{"formula": "PrAgPb", "sg": "P63mc", "xc": "PET-OMat-S (machine-learned potential)", "remark": "not the ground state", "average volume per atom [Å3/atom]": 27.3}